First-principles data

At the DFT-r2SCAN level, an As vacancy decorated with 2 H atoms in the interfacial region of Al2O3 on cation-terminated In0.5Ga0.5As(001) (distance into In0.5Ga0.5As from interface 1: 2.0 Å (upper cation-terminated (001) face of In0.5Ga0.5As, Al2O3 overlayer)) (remark: one site in one model; this method missed its lab check) shows a In-H bond length (charge state +1) of 1.778 Å, a harmonic In-H stretch wavenumber (charge state +1) of 1524 cm-1, an anharmonic In-H stretch wavenumber (charge state +1) of 1480 cm-1, a harmonic In-D stretch wavenumber (charge state +1) of 1083 cm-1 and an anharmonic In-D stretch wavenumber (charge state +1) of 1058 cm-1.